compound; symmetry; expt.; method; remark; heat of formation [eV/atom]
monoclinic Sn₂Cu₃Au₃; Pm; -; GGA-PBEsol; doubtful: it includes the strain energy of another functional's geometry; -0.04
hexagonal GaInSeTe; P6̄m2; -; optB86b-vdW; doubtful: it includes the strain energy of another functional's geometry; -0.35
orthorhombic Ge₂BiGa₃S₈; C222; -; PET-OMat-S (machine-learned potential); -; -0.26
tetragonal SnNbSr₂O₆; P4/mmm; -; GGA-PBE; -; -2.50
monoclinic Zn₅Se₂Te₃; Cm; -; GGA-PBEsol; -; -0.49
hexagonal CrMo₂TaN₄; P6̄m2; -; GGA-PBEsol; -; -0.78
Pb2SiN4; Pm; -; GGA-PBEsol; -; 0.52
cubic Hg₂₄Eu₄Lu; I4̄3m; -; PBE+U; -; -0.22
hexagonal TlRbTe₂; P6₃/mmc; -; PET-OMat-S (machine-learned potential); -; -0.38
cubic MgO; Fm3̄m; formation enthalpy -601.6 kJ/mol (298 K, microcrystal); r²SCAN; -; -2.97
tetragonal HfCaSb₂S₂; P4mm; -; PET-MAD-S 1.6 (machine-learned potential); -; -1.14
HgZn4S5; R3m; -; SevenNet-0 (machine-learned potential); -; -0.65
rhombohedral SnZnAs₂; R3m; SnZnAs2 (I-42d): formation enthalpy -58.6 kJ/mol; PBE+D3(BJ); -; -0.09
orthorhombic TaNb₃O₈; Cmmm; -; LDA; -; -3.02
orthorhombic WHfO₅; Pmc2₁; -; r²SCAN; doubtful: it includes the strain energy of another functional's geometry; -2.82
tetragonal AlGaP₂; P4̄m2; -; GGA-PBEsol; -; -0.49
tetragonal MnMgO₃; I4/mcm; -; GGA-PBE; -; -1.95
tetragonal Ni₃Co₂Si₁₀; I4/mmm; -; PET-OMat-S (machine-learned potential); -; -0.41
CuAl3; R-3m; -; MACE-MPA-0 (machine-learned potential); -; -0.06
trigonal Zn₃SSeTe; P3m1; -; GGA-PBEsol; -; -0.58
monoclinic LuGaO₃; Cm; -; GGA-PBE; doubtful: the cells may differ in a second way, such as a distortion that only some of them made, so their differences needn't come from the stated change; -2.68
orthorhombic Fe₅NaF₁₂; Cmmm; -; PBE+U; -; -2.64
tetragonal WSnO₅; I4mm; -; GGA-PBEsol; -; -1.75
tetragonal GeYInSe₄; I4̄m2; -; MACE-MPA-0 (machine-learned potential); -; -0.81